Simulation summary

HSEsol predicts that Al$_2$GeTe in I$\bar{4}$2d, No. 122 has a formation energy of -0.26 eV per atom.
HSE predicts that ordered Sr$_{0.75}$Ca$_{0.25}$HfO$_3$ in Pm, No. 6 has a formation energy of -3.45 eV per atom.
r²SCAN predicts that CaMg(AsO4)F in C2/c has a formation energy of -2.73 eV per atom.
r²SCAN gives ZrCoCu in Imma, No. 74 a formation energy of -0.13 eV per atom.